Computed values

When the reaction [C2H2N3]* + Ru(tmm)(CO)3 → [C2H2N3]Ru(tmm)(CO)2* + CO (Ru(tmm)(CO)3 = tricarbonyl(trimethylenemethane)ruthenium) at a full inhibitor layer of 1,2,4-triazole (bound by triazole + OH* → C2H2N3* + H2O; 3.4 per nm²), less one molecule per cell, on a-SiO2 with a surface OH coverage of 4.1 per nm² (lateral cell area 1.45 nm², under 10 Pa of gas) is calculated with transition-state theory on rev-vdW-DF2//r²SCAN+rVV10 (remark: not checked against measurements; from a constrained structure, not a true saddle; one patch of a glass that a learned potential made; the slab has a lower form; with estimated vibrations), the log10 of the net rate per site in s⁻¹, ignoring competing reactions (150 °C) is -17.3, the log10 of the net rate per site in s⁻¹, ignoring competing reactions (250 °C) is -14.1 and the log10 of the net rate per site in s⁻¹, ignoring competing reactions (350 °C) is -12.0.